First-principles data

Q: What does PBEsol on HSE06 geometries give for Sc on Mg's site next to Ti on Mg's site in MgO (Fm-3m) (charge 0, spin 3/2, about C2v symmetry, nucleus: Sc with 6 O at 2.12 to 2.22 Å, part of the defect, 2.71 Å from the atom with the most spin) (remark: not checked against measurements)?
A: The ⁴⁵Sc quadrupolar coupling constant CQ is -0.64 MHz.